{"formula": "tetragonal Nb2Se", "sg": "P4/nmm, tetragonal", "xc": "vdW-DF3-opt2", "calculated energy band gap [eV]": 0.00}